Simulation summary

With PET-OMAD-S (machine-learned potential), we obtain for a neutral In-on-Ga antisite in InGa in Pm-3m (32-atom cell, Ga-rich) a defect formation energy of -0.11 eV.

With LAK, we obtain for a neutral Ga-on-In antisite (GaIn) in ordered In0.5GaAl0.5O3 in R3, #146 (supercell size: 40 atoms, reference: pure elements) (remark: doubtful: it includes the strain energy of another functional's geometry) a defect formation energy of -0.64 eV.